DFT results

When the product complex of the gas-phase ligand exchange Ru(Me-amd)2(CO)2 + SiH2I2 → Ru(Me-amd)I(CO)2 + SiH2IN(C(CH3)(NCH3))(CH3) (singlet; Me-amd: N,N'-dimethylacetamidinate) is calculated with ωB97X-D3(BJ), the r(Ru–N) of the scissile bond is 4.40 Å, the Ru–N Mayer BO (bond cleaved in the reaction) is 0.00, the r(Si–I) of the scissile bond is 3.59 Å, the Si–I Mayer BO (bond cleaved in the reaction) is 0.07, the r(Ru–I) for the bond made in the reaction is 2.69 Å and the Mayer bond index of the Ru-I bond that the reaction creates is 0.80.